Simulation summary

With G₀W₀@r2SCAN, before the exciton, we obtain for RbGeCl3 (P21/m) a calculated band gap by G0W0, before the exciton of 6.12 eV. With PBEsol against the same mixture, we obtain for Ti2AlB2 (P-6m2) (compare: mixture) an energy in PBEsol above the mixture of its competing phases of 13 meV per atom. With r2SCAN+rVV10, we obtain for ScNiP (F-43m) a density of 5.00 g/cm³, an energy above competing phases of 149 meV/atom and a cohesive energy of 5.37 eV/atom. With DFT-PBEsol, we obtain for In(SH)S (Pmn21) a largest longitudinal piezoelectric stress coefficient of 1.30 C/m², a largest longitudinal piezoelectric strain coefficient of 50.1 pC/N, a largest longitudinal piezoelectric voltage coefficient of 204.4 mV m/N, a largest piezoelectric shear coefficient of 123.1 pC/N, a largest coupling of a longitudinal thickness vibration of 16.8 % and a least principal strain coefficient in a field along the polar axis of -48.4 pC/N.